First-principles data

- Sr2YOsO6 [P21/c], (10-1) surface, ending in O over O and O, from the bulk band edges: r2SCAN electron affinity (EA) 3.50 eV
- BaCa₂Mg₉ [#166], (10-11) face, top layer half a layer of Ca, then Mg: r2SCAN electron work function 2.88 eV
- BaAu₂SiTe₄ [#23], (011) face, top layer half a layer of Ba, then Te, from the bulk band edges: HSE06 ionization energy 3.64 eV
- LiSr₂Fe₂N₃ [#15], (110) face, top layer half a layer of N, then LiSrFe: r2SCAN energy separation of unfilled surface states below the conduction-band bottom 0.43 eV, directionally averaged tensile surface stress -0.2 N/m